First-principles data

RPBE + transition-state theory with r2SCAN vibrations predicts that the Zr adatom on Si/Zr-terminated CrB-type ZrSi(001) (ideal cut) (remark: the same calculation in r2SCAN missed its lab check on pure metals' adatoms; its lowest form is Zr on Si's site plus Si adatom; this ideal face wouldn't be stable in equilibrium) has a log10 of the single-defect diffusivity transverse to [100] in cm² s⁻¹ at 300 °C of -20.9, a log10 of the surface diffusion coefficient for mass transport times layer thickness, δD_s in cm³/s, at 100 °C across [100] for the stoichiometric crystal of -59.5, a log10 of the surface diffusion coefficient for mass transport times layer thickness, δD_s in cm³/s, at 300 °C across [100] for the stoichiometric crystal of -41.3 and a log10 of the surface diffusion coefficient for mass transport times layer thickness, δD_s in cm³/s, at 400 °C across [100] for the stoichiometric crystal of -36.3.